DFT results

Ga2SbTeSe3 (Cm) by DFT-PBEsol (remark: doubtful: the cell and its end members may not have kept one structure) → energy of mixing ΔE_mix (reference states: Ga2SbSe4 and Ga2SbTe4, both in space group I4/m) -4.554 meV per atom
Ga2SbTe3Se (Cm) by PET-MAD-S 1.6 (machine-learned potential) (remark: doubtful: the cell and its end members may not have kept one structure) → energy of mixing ΔE_mix (reference states: Ga2SbSe4 and Ga2SbTe4, both in space group I4/m) 2.646 meV per atom
Ga2SbTe2Se2 (Cm) by DFT (LDA) (remark: doubtful: it includes the strain energy of another functional's geometry) → energy of mixing ΔE_mix (reference states: Ga2SbSe4 and Ga2SbTe4, both in space group I4/m) 11.17 meV per atom